Simulation summary

Within PBEsol on HSE06 geometries, O on N's site in BN (F-43m) (charge 0, spin 1/2, about Td symmetry, nucleus: B with 4 N at 1.56 to 1.57 Å, 2.56 Å from the atom with the most spin, mean of 12 alike) (remark: this charge is never the stable one; may not be the lowest state of this charge; not fully relaxed; the cell is far too small for this state) is found to have an a$_{iso}$(¹¹B) of 0.23 MHz, a b(¹¹B) (A∥ = a + 2b) of 0.55 MHz, a ¹¹B quadrupolar coupling constant C$_Q$ of 0.16 MHz and a N↑ − N↓ in the atom's Voronoi cell of 0.010 electrons. Within r²SCAN on HSE06 geometries, the B-B pair (BSi–BC) in 4H-SiC (4H polytype, charge -1, spin 1/2, on the hexagonal site of Si and the quasi-cubic site of C, about Cs symmetry, nucleus: B with 3 Si at 1.93 to 1.94 Å and 1 B at 2.05 Å, part of the defect and with the most spin) (remark: in a test radical the isotropic part was over 25% off the all-electron value) is found to have an a$_{iso}$(¹¹B) of 72.5 MHz and a b(¹¹B) (A∥ = a + 2b) of 25.5 MHz. The H-B pair (H$_\text{i}$–B$_\text{Si}$) in low quartz (SiO$_2$) (charge -1, spin 1/2, about C1 symmetry, nucleus: B with 4 O at 1.46 to 1.47 Å, part of the defect, 2.69 Å from the atom with the most spin) was studied in PBEsol on HSE06 geometries (remark: this charge is never the stable one), where its a$_{iso}$(¹¹B) equals -0.74 MHz, its b(¹¹B) (A∥ = a + 2b) equals 1.07 MHz, its ¹¹B quadrupolar coupling constant C$_Q$ equals 0.14 MHz and its N↑ − N↓ in the atom's Voronoi cell equals 0.001 electrons.